We ran MACE-MPA-0 (machine-learned potential) on cubic In2O (space group Pn-3m, no. 224) and found that its volume is 22.2 Å³ per atom.